Calculated properties

Task: estimate the rev-vdW-DF2 result for Bi substituting for Si in Mg2Si [Fm-3m] (1 in 16) (remark: doubtful: it includes the strain energy of another functional's geometry).
Answer: ΔE_sub 0.2 eV

Task: estimate the DFT (r2SCAN) result for the point defect Ga_Al in WZnAl2 [I4/mmm] (1 in 18).
Answer: ΔE_sub 0.3 eV

Task: estimate the rev-vdW-DF2 result for In substituting for Ge in chalcopyrite ZnGeAs2 [I-42d] (1 in 10) (remark: doubtful: it includes the strain energy of another functional's geometry).
Answer: ΔE_sub 0.1 eV

Q: What does PET-MAD-S 1.6 (machine-learned potential) give for B substituting for C (site 4 of 4) in Ta7VC8 [P-1] (1 in 16)?
A: The ΔE_sub is -0.1 eV.

Task: estimate the hybrid DFT (HSE06) result for Ti substituting for Ta (6-fold site) in ZrTa2 [P63/mmc] (1 in 24).
Answer: ΔE_sub 0.4 eV

Q: What does DFT (r2SCAN) give for the point defect In_Zn in ZnTiSiO5 [Cc] (1 in 4)?
A: The ΔE_sub is 1.0 eV.

Q: What does AM05 give for Ni substituting for Rh in RuRhAl2 [Fm-3m] (1 in 8) (remark: doubtful: it includes the strain energy of another functional's geometry)?
A: The ΔE_sub is 0.7 eV.

Task: estimate the hybrid DFT (HSE06) result for the point defect S_O in Rb3WO3F3 [R3] (1 in 9).
Answer: ΔE_sub 2.4 eV

Task: estimate the AM05 result for W substituting for Nb (16-fold site) in Be3Nb [R-3m] (1 in 12) (remark: doubtful: it includes the strain energy of another functional's geometry).
Answer: ΔE_sub -0.2 eV

Task: estimate the r²SCAN+D3(BJ) result for the point defect Hf_V in NiV2Se6 [C2/m] (1 in 6).
Answer: ΔE_sub -1.4 eV

Task: estimate the r²SCAN+D3(BJ)-ATM result for the point defect S_O (3-fold site) in AgAlO2 [Pna21] (1 in 16).
Answer: ΔE_sub 2.6 eV

Task: estimate the MACE-MPA-0 (machine-learned potential) result for Cd substituting for Sb in HfPdSb [Pnma] (1 in 8).
Answer: ΔE_sub 0.8 eV

Q: What does hybrid DFT (HSE06) give for the point defect Ba_La in LaNiGa3 [I4mm] (1 in 5)?
A: The ΔE_sub is 1.7 eV.

Task: estimate the PET-OMat-S+D3(BJ) (machine-learned potential) result for C substituting for N (5-fold site) in Mg3N2 [P63/mmc] (1 in 28).
Answer: ΔE_sub 4.5 eV

Task: estimate the mBEEF result for the point defect Ag_Cu in Zr3NiCu2Al3 [P31m] (1 in 6) (remark: doubtful: it includes the strain energy of another functional's geometry).
Answer: ΔE_sub 0.6 eV

Q: What does DFT (r2SCAN) give for Sn substituting for Mg in MgTi3C [Pm-3m] (1 in 8)?
A: The ΔE_sub is -1.8 eV.

Task: estimate the WC result for Ni substituting for Co in CoPd3Si4 [Pm] (1 in 4) (remark: doubtful: it includes the strain energy of another functional's geometry).
Answer: ΔE_sub 0.1 eV

Q: What does optB86b-vdW give for the point defect Bi_As (8-fold site) in NbAs2 [C2/m] (1 in 24) (remark: doubtful: it includes the strain energy of another functional's geometry)?
A: The ΔE_sub is 1.4 eV.

Task: estimate the DFT (r2SCAN) result for the point defect Br_Se in W3VS7Se [P3m1] (1 in 4) (remark: doubtful: it includes the strain energy of another functional's geometry).
Answer: ΔE_sub 1.1 eV

Q: What does rVV10 give for the point defect La_Ba in BaZn2GeSi [I4mm] (1 in 5)?
A: The ΔE_sub is 0.0 eV.

Task: estimate the optPBE-vdW result for the point defect Sb_Te (site 3 of 4) in Mo3VTe8 [P-6m2] (1 in 24).
Answer: ΔE_sub 1.1 eV

Task: estimate the SevenNet-l3i5 (machine-learned potential) result for the point defect Te_Bi in SrZnBiF [P4/nmm] (1 in 8) (remark: doubtful: it relaxed to a cell whose proportions differ from the given one's by over 8%).
Answer: ΔE_sub -1.3 eV

Task: estimate the DFT (r2SCAN) result for the point defect Nb_Ti in Ti2CrCo [Fm-3m] (1 in 16) (remark: doubtful).
Answer: ΔE_sub 0.2 eV

Q: What does BLYP give for the point defect Ba_La in La2BiS [R-3m] (1 in 14) (remark: doubtful: it includes the strain energy of another functional's geometry)?
A: The ΔE_sub is 0.0 eV.